Computed values

Calculations on Be4Sn4P6BiSb in P1, no. 1 with LDA (remark: doubtful: it includes the strain energy of another functional's geometry) yield a mixing energy relative to Be2Sn2P3Sb and Be2Sn2P3Bi in the C2 structure of 0.433 meV atom⁻¹.